* In2Sn (010) in C2/m, No. 12, thickness t = 5.0 Å: PBEsol mean distance to the nearest neighbour 3.140 Å, distance between the film's outermost nuclei 3.266 Å, shortest distance between two atoms 3.051 Å
* KNaSe (110) in F-43m, No. 216, thickness t = 7.7 Å: PBEsol mean distance to the nearest neighbour 3.024 Å, distance between the film's outermost nuclei 5.588 Å, shortest distance between two atoms 2.924 Å